First-principles data

formula, symmetry, case, theory, result, observed
wurtzite zinc(II) selenide, "P6_3mc, hexagonal", -, DFT-r2SCAN, E_f -0.8 eV per atom, ZnSe (F-43m): formation enthalpy -163 kJ/mol (298 K)
V2S5, I4/mmm, -, DFT-PBEsol, average volume per atom 28 A^3/atom, -
TiTaGe2 (titanium tantalum germanide), "Pmm2, orthorhombic", under biaxial strain of +2.4% in the (001) plane, DFT-PBEsol, mean density of states in a window of roughly ±0.2 eV centred on EF 0.474 states/eV per atom; mean magnitude of the group velocity on the Fermi surface 5.945 10⁵ m/s; strain-induced change in total energy 12.74 meV per atom; mean biaxial stress (tension positive) 5.519 GPa, -
Na3ScF2Cl4, "I4/mmm, tetragonal", -, PET-MAD-S 1.6 (machine-learned potential), E_f -2.5 eV per atom, -
ZrNiAl-type LaPdSn, -, -, MS2, mean density of states in a window of roughly ±0.2 eV centred on EF 0.285 states/eV per atom, -
ordered InP0.25As0.75, "R3m, rhombohedral", -, PET-OMat-S (machine-learned potential), bulk elastic modulus 50 GPa, -
ordered TiVSi1.5Sn0.5, "Pm, monoclinic", -, DFT-PBE, mass per unit volume 5.360 g/cm^3; average nearest-neighbor distance ⟨dNN⟩ 2.496 Å; lattice parameter along the a axis 5.012 Å; b-axis lattice constant 3.710 Å; lattice parameter c 6.675 Å; interaxial angle β in the conventional cell 90.75 deg, -
ZrReS2Te2, "P-6m2, hexagonal", under 1 GPa, r2SCAN+D3(BJ), lattice parameter along the a axis 3.384 Å; lattice parameter c 13.47 Å; mass per unit volume 7.415 g/cm^3; average nearest-neighbor distance ⟨dNN⟩ 2.663 Å; min. S–1NN distance 2.409 Å; maximum first-shell S–neighbour separation r_max 2.409 Å, -
WTaCN, "Pm, monoclinic", under biaxial strain of +1.5% in the (001) plane, DFT-r2SCAN, average volume per atom 11 A^3/atom, -
Y3CF5, "P-62m, hexagonal", -, DFT-PBEsol, average electron effective mass 0.59 m_e, -
In2Al3NP4, "R3m, rhombohedral", under 4 GPa, SevenNet-0 (machine-learned potential), average volume per atom 20 A^3/atom, -
InGaO3 (indium gallium oxide), "R-3, rhombohedral", under biaxial strain of +1.2% in the (0001) plane, HSE06@PBE, "theoretical direct gap Eg,dir 3.358 eV", "unstrained InGaO3 (β-Ga2O3 type, C2/m): band gap 3.3 eV (approximate)"
ordered Ba0.5Sr0.5Hf0.5Zr0.5O3, "F-43m, cubic", -, DFT-PBEsol, average volume per atom 14 A^3/atom, -
Zn3S2Se, "P3m1, trigonal", -, DFT-PBEsol, average volume per atom 20 A^3/atom, -
Ba3ZrTi2O9, Cmm2, -, DFT-r2SCAN, lattice parameter along the a axis 5.719 Å; b-axis lattice constant 17.16 Å; lattice parameter c 4.172 Å; mass per unit volume 6.026 g/cm^3; average nearest-neighbor distance ⟨dNN⟩ 2.117 Å; min. Zr–1NN distance 2.070 Å, -
WHfS4 (tungsten hafnium sulfide), "P-6m2, hexagonal", under biaxial strain of +1.6% in the (0001) plane, rev-vdW-DF2, average volume per atom 20 A^3/atom, -